Computed values

[PBEsol] cobalt [Fm3̄m], A-type step on the (111) surface, unreconstructed, one layer high, from the vicinal (223) surface with terraces 9.9 Å wide, for the Co atom with 7 neighbours within 2.94 Å: displacement Δz from the ideal bulk site along the outward normal of the vicinal surface = -0.11 Å, average relative bond-length change Δd/d_bulk = -2.0 %, mean energy of the filled d states (E_F set to zero) = -2.03 eV, local magnetic moment = 1.82 μB
[HSE06] monoclinic arsenic tritelluride, Sn_Te center, on the 4i site with 3 As neighbours at a mean 2.80 Å: Sn dopant offset from the lattice site at q = -2 = 0.43 Å
[r²SCAN ΔSCF on HSE06 geometries] amorphous SiO₂ film on amorphous InGaZnO₄, O atom (bonded to 1 O at 1.46 Å, 1 Zn at 2.13 Å, 1 Ga at 2.25 Å and 1 In at 2.35 Å; bonded to the added O; 3.3 Å into the amorphous InGaZnO4 from the interface) at interstitial O (charge 0; 3.2 Å into the amorphous InGaZnO4 from the interface) in a stack (remark: atoms' shifts narrowly missed their lab check; one small model of the interface; includes a wider rearrangement of the stack): O 1s CLS vs. mean BE inside defect-free a-InGaZnO₄ = 1.59 eV
[r²SCAN+rVV10 on rev-vdW-DF2 geometries] bare Au(111) surface, ordered monolayer of the carboxylic acid C12H24O3 (R-COOH → RCOO* + ½ H2, R = 11-hydroxyundecyl), 5.49 molecules per nm², 2 per cell (remark: this kind of calculation missed its lab check; such changes were mostly too negative; without the herringbone reconstruction): WF shift vs. uncoated substrate = -0.96 eV
[HSE06+D3(BJ)//r²SCAN+rVV10] In_4 on clean Ge(100)-p(2×2) with buckled dimers, lowest form found, unreacted with the surface (remark: the same calculation in r2SCAN+rVV10 missed its lab check): energy gain per atom on clustering of isolated adatoms (positive if clustering is favourable) = 0.35 eV, binding energy per atom relative to free atoms (positive = bound) = 2.79 eV, E_frag (2 + 2 atoms, fragments adsorbed) = 0.00 eV
[r2SCAN] h-boron nitride, N_B–C_B complex, at the measured lattice, charge -1: QTAIM charge of a single B atom 3.9 Å away from the defect centre = 2.21 e, QTAIM charge of a single N atom 4.0 Å away from the defect centre = -2.22 e
[rev-vdW-DF2] the reaction HCOOH* → COOH* + H* on Ru(10-15) precovered with 8.9 O per nm², 1.35 nm² cell (remark: the layer rearranges into a higher form than its reference, and a lower one may exist; the search may have missed a lower arrangement of the layer): d_TS(C-H), breaking bond = 1.40 Å, imaginary frequency of the transition state (magnitude, rigid slab) = 263 cm^-1, net adsorbate charge at the transition state from Bader analysis = -0.15 e, zero-point energy correction to the forward activation energy = -0.15 eV
[r2SCAN] rutile germania, W_Ge center, net spin 0 μB at charge +2 and 1 μB at charge +1: mass-weighted structural difference ΔQ = (Σ m_i ΔR_i²)^½ between charge states +2 and +1 = 1.15 amu^½ Å, largest shift in atomic position between the relaxed +2 and +1 charge states = 0.07 Å
[ωB97M-V/SMD//B3LYP-D4] aqueous Hf(OH)₃-OHf(OH)₃ + H₂PO₄⁻ reaction (Hf–O cleavage, HfO₂ cluster model), 3 further explicit waters, etchant at 1 mol/L, a path on which the metal first binds the new group (remark: this method missed its lab check; the metal has fewer neighbors than in many solids, so may react far more easily than its film; the metal may hold too few waters; ωB97M-V's barriers on metals are below measured ones; forms with a further bridge, which can be much lower, were left out): implicit-solvent correction to the activation free energy at 25 °C = -70.9 kJ/mol, contribution of the zero-point energy change to the free energy of activation at 25 °C = -4.9 kJ/mol, ΔH_therm contribution to ΔG‡(25 °C) = 0.7 kJ/mol, entropic barrier −TΔS‡ at 25 °C = -4.4 kJ/mol
[PBE0-D3(BJ)//ωB97X-D3(BJ)] reactant complex of the gas-phase oxidative addition Rh(EtCp)(CO) + HF → RhH(EtCp)F(CO), singlet (remark: not checked against measurements): ΔH(298 K) relative to separated reactants = -28.1 kJ/mol
[r²SCAN+rVV10] otherwise uncovered (110) surface of InAs, reaction AsH2C(CH3)3(g) + Cl* → AsHC(CH3)3* + HCl(g) (exchange with a surface group; the molecule's H atom bonds to the surface group's Cl atom, and the rest of the molecule stays on the surface) at a surface In atom, a neighbouring As bears H, 1.57 nm² cell (remark: not checked against measurements): reactant adsorption energy (negative if bound) = -1.09 eV, E_rxn (separated products vs. separated reactants) = 0.72 eV
[r2SCAN] amorphous Ga-Zn-O with Ga:Zn = 5:1, Ga atom (bonded to 4 O; 2.54 Å from the defect) at interstitial H (charge +1; as a hydroxyl; nearest metals Ga at 2.4 Å, Ga at 2.5 Å, Ga at 2.5 Å, Zn at 3.0 Å and Ga at 3.1 Å) (remark: such values missed their lab check; a learned potential made the glass): ⁷¹Ga quadrupolar coupling constant C_Q = 24.0 MHz, quadrupolar asymmetry parameter η_Q = 0.45
[RPBE on rescaled r²SCAN geometries] W [Pm-3n], Cl trapped at a vacancy, the lowest of the inequivalent W sites (remark: not checked against measurements): base-10 logarithm of the number of vacancies per host atom needed to bind half of the chlorine atoms at 100 °C = -71.8, base-10 logarithm of the number of vacancies per host atom needed to bind half of the chlorine atoms at 400 °C = -40.1, base-10 logarithm of the number of vacancies per host atom needed to bind half of the chlorine atoms at 800 °C = -25.5
[a mean-field microkinetic model on rev-vdW-DF2 (worse than guessing on published processes)] thermal ALD of Ni2Al3 on Al-terminated Ni2Al3(10-11) from NiCl2, then Al(CH3)3, then H2, doses: 10 Pa for 2 s then 100 Pa for 10 s then 100 Pa for 10 s, with 5 s purges (remark: this model missed its lab check; growth may be false or begin too cold, as the functionals may put it too far downhill; growth from the precursor alone may be false; self-limited growth, with solid C favoured; growth that counts as self-limited may still rise with the dose): net growth per cycle of aluminum at a deposition temperature of 300 °C = 4.8 atoms/nm², net growth per cycle of nickel at a deposition temperature of 300 °C = 4.5 atoms/nm²
[r²SCAN+rVV10//rev-vdW-DF2] Ru(C2H4)F4 adsorbed on Al/Ru-terminated RuAl(110) (remark: the same calculation in rev-vdW-DF2 missed its lab check; some starts fell apart, so it may be short-lived; the slab's lower magnetic state isn't used): formation energy taking Ru(s), CH₄(g), HF(g) and H₂(g) as the reference states = 0.05 eV
[HSE06 ΔSCF on r²SCAN+rVV10 geometries] (001)-oriented anatase TiO₂ after surface hydroxylation (4.7 × 10¹⁴ terminal OH groups/cm²), F atom (bonded to Hf, and to Ti of the surface; one of 3 alike) of intact adsorbed HfF4, coverage 0.78 per nm² (remark: not checked against measurements; the real surface's full reconstruction is left out): F 1s BE shift (reference: F attached to Hf in HfF₄ vapor) = -2.17 eV
[r2SCAN] amorphous In-Ga-Zn oxide (In:Ga:Zn = 3:1:1), Ga atom (with a share of the trapped electrons; neighbours O at 1.89, 1.89 and 1.93 Å; nearest metal Ga at 2.45 Å; 4.5 Å from the defect) at interstitial H (charge -1; as a hydroxyl; nearest metals Zn at 2.5 Å, In at 2.6 Å, In at 2.6 Å, Ga at 2.6 Å and In at 2.9 Å) (remark: such values missed their lab check; a learned potential made the glass; metals trap two of the electrons, and in HSE06 such forms are almost never as stable as charge +1; includes a lasting rearrangement of the glass): ⁷¹Ga quadrupolar coupling constant C_Q = -16.9 MHz, quadrupolar asymmetry parameter η_Q = 0.38
[rev-vdW-DF2] HCOOH coadsorbed with acac on Rh(111) (acac preadsorbed at 1.3 nm⁻²), 1.57 nm² cell, acac: acetylacetonate (remark: this method missed its lab check on clean surfaces): adsorption energy ΔE_ads (exothermic negative) = -0.83 eV
[PBE0-D3(BJ) on r²SCAN+rVV10 geometries] a-As₂Se₃, one H2 molecule (remark: not checked against measurements; a learned potential made the glass): dissolution energy at the most favourable site (referenced to the free gas, negative for binding, 5-cell median) = -0.14 eV
[rev-vdW-DF2] CH3CH(CH3)OH adsorbed on Mo(110) precovered with 3.6 PF3 per nm², 1.12 nm² cell: shortest interfacial O–Mo bond, adsorbate O to surface Mo = 2.34 Å, C–C bond distance in the adsorbate = 1.51 Å, C-O bond length of the adsorbed species = 1.52 Å
[PBEsol on rescaled r²SCAN geometries] zirconium diboride [P6/mmm], O bound to the Zr vacancy, O next to 2 B, including the vacancy's formation, O taken from O2 gas, removed Zr referred to the pure element (remark: not checked against measurements): E_sol (no ZPE) = 5.15 eV, heat of solution with the ZPE correction calculated in r2SCAN = 5.20 eV
[r²SCAN+rVV10] shorted FeCAP made of (001)-oriented Pca21 HfO₂ and W(110) electrodes, 8 cation planes thick, bcc W strained to fit the film, abrupt single-domain model, polarization counted from cubic fluorite, with 1/2 N added for each outermost cation at its top interface, polarized toward the top interface, planes counted from the interface that the polarization points away from (remark: not checked against measurements): LDOS at E_F (cation plane 7) = 0.0046 per eV per cation, LDOS at E_F (cation plane 8) = 0.10 per eV per cation
[HSE06+D3(BJ)] V_S+NH defect near the interface of a-Al₂O₃ on single-layer MoS₂, 1.5 Å into the monolayer MoS2 from interface 1 (remark: one site in one model; the passivant doesn't stay bonded at the defect): total spin magnetisation in charge state +2 = 0.00 μB
[HSE06 on r²SCAN+rVV10 geometries] polar Pca2₁ phase of HfO₂ with 3.12 cat.% Ba and 6.25 cat.% Ta, stress-free, one quasi-random Hf29Ta2BaO64 cell, uniform polarization reversal through the tetragonal structure: theoretical energy band gap (at the transition state) = 5.4 eV